Task: estimate the PBEsol on HSE06 geometries result for Zn on a lattice site in diamond cubic Si (Fd-3m) (charge -1, spin 1/2, about Cs symmetry, nucleus: Si with 4 Si at 2.36 Å, 5.94 Å from the atom with the most spin, mean of 2 alike) (remark: the isotropic part lacks core polarization).
Answer: Si-29 contact hyperfine constant -10.3 MHz and anisotropic ²⁹Si hyperfine constant b (A∥ = a + 2b) -3.94 MHz